Calculated properties

| Formula | Symmetry | Method | Result |
|---|---|---|---|
| Mg5CdS3Se3 | Pmm2 | HSE06 hybrid DFT | lattice parameter a 3.798 angstrom; b-axis lattice constant 5.378 angstrom; c 11.45 angstrom; crystallographic density Dx 4.026 g/cc; average nearest-neighbour interatomic distance 2.637 angstrom; average bond length from S to its 6 closest atoms 2.657 angstrom |
| VHfS2Se2 | #12 | r2SCAN meta-GGA | average DOS within approximately ±0.2 eV of the Fermi level 0.326 states/eV per atom; spin polarization near the Fermi level 72.56 %; maximum spin magnetic moment on a single atom 1.343 μB |